Crystal & Space group & System & Method & Remark & Workfunction [eV] & experimental value \\
\hline
titanium monosilicide (TiSi) & #65 & (010) face, film thickness 10.2 Å & DFT-LDA & - & 3.94 & - \\
B20 nickel monosilicide(001) surface & - & film thickness 4.5 Å & GGA-PBEsol & - & 4.80 & NiSi (Pnma): work function 4.84 eV (approximate value) \\
body-centered tetragonal tin(110) surface & #139 & film thickness 5.0 Å & GGA-PBEsol & - & 4.29 & Sn (β (white tin), I41/amd): work function 4.3 eV (photoelectric) \\
Fe2SSe & #99 & freestanding sheet, N = 3 layers & DFT-LDA & doubtful & 5.05 & - \\
Ti2PtNiGe2(11-20) surface & #160 & film thickness 6.1 Å & BLYP & - & 3.57 & - \\
InGaSe2 & - & Zn on the In site in a sheet, 1 out of 8 & GGA-PBEsol & doubtful & 5.25 & - \\
Si2CGe(11-20) surface & #160 & film thickness 5.2 Å & GGA-PBE & - & 4.77 & - \\
α-zirconium monosilicide(100) surface & #62 & film thickness 3.5 Å & r2SCAN meta-GGA & - & 2.91 & - \\
δ′-dititanium nitride(001) surface & - & film thickness 11.1 Å & GGA-PBE & - & 3.54 & - \\
NdRh2Si2 & I4/mmm & (100) surface, 6.0 Å film & GGA-PBEsol & - & 4.10 & - \\
LaAu(010) surface & #63 & film thickness 11.4 Å & r2SCAN meta-GGA & - & 2.75 & - \\
nickel disilicide (NiSi2) & #164 & (0001) face, film thickness 10.6 Å & GGA-PBE & - & 5.54 & NiSi2 (Fm-3m): work function 5.03 eV \\
Al & Fm-3m & (311) surface, 3.6 Å film & GGA-PBEsol & - & 4.48 & Al (Fm-3m): work function 4.2 eV (average value) \\
beta-molybdenum disilicide(0001) surface & - & film thickness 11.0 Å & r²SCAN+rVV10 & - & 4.30 & MoSi2 (I4/mmm): work function 4.5 eV (approximate mid-value of reported values) \\
NaPtInPb(110) surface & #216 & film thickness 4.9 Å & GGA-PBE & - & 2.71 & - \\
RuO2 & I41/amd & (110) surface, 5.4 Å film & GGA-PBEsol & - & 4.80 & RuO2 (P42/mnm): work function 5 eV (approximate, electrode) \\
PdAuSn8(010) surface & #21 & film thickness 5.8 Å & GGA-PBEsol & - & 4.20 & - \\
ZrNiSi2 & Pmn21 & (100) surface, 3.8 Å film & GGA-PBEsol & - & 4.42 & - \\
CaMn2P2(11-20) surface & #164 & film thickness 7.5 Å & GGA-PBEsol & - & 3.72 & - \\
Ba2Mn2OSe2F2(100) surface & #139 & film thickness 6.4 Å & GGA-PBEsol & - & 2.89 & - \\
NiCuAl(110) surface & #216 & film thickness 5.9 Å & GGA-PBE & - & 4.43 & - \\
Ta2NbSi6(001) surface & #21 & film thickness 13.1 Å & GGA-PBEsol & - & 4.23 & - \\
zirconium disilicide (ZrSi2) & #70 & (110) face, film thickness 4.4 Å & GGA-PBEsol & - & 3.33 & ZrSi2 (Cmcm): work function 3.9 eV \\
TiTaRe2 & Fm-3m & (110) surface, 8.9 Å film & DFT-LDA & - & 4.97 & - \\
CuZnSe2(11-20) surface & #160 & film thickness 7.8 Å & PW91 & - & 5.58 & - \\
CoNiSi4(101) surface & #123 & film thickness 12.3 Å & revPBE & - & 4.81 & - \\
FeCoNi(110) surface & #107 & film thickness 8.7 Å & GGA-PBE & - & 4.31 & - \\
rutile vanadium dioxide(100) surface & #136 & film thickness 4.5 Å & DFT-LDA & - & 5.41 & VO2 (P21/c): work function 4.81 eV \\
TlSe & P63/mmc & (10-10) surface, 9.0 Å film & GGA-PBE & - & 4.72 & - \\
MoReS4 & #51 & freestanding sheet, N = 3 layers & optB88-vdW & - & 4.70 & - \\
Nb3WSi8(010) surface & #71 & film thickness 4.1 Å & GGA-PBE & - & 4.41 & - \\
RuNiGe2(001) surface & #11 & film thickness 6.3 Å & GGA-PBE & - & 4.62 & - \\